First-principles data

* one CH4 molecule on free-standing graphene with a ten-atom hole (two fused rings) whose 8 rim atoms each carry one H, at the transition state for passing through: r²SCAN+rVV10 pore widening, taken as the average in-plane shift of the nearest atoms away from the guest 0.09 Å, maximal single-atom displacement in the host sheet 1.23 Å, deformation energy E_def of the sheet 0.27 eV, total m_spin 0.00 Bohr magnetons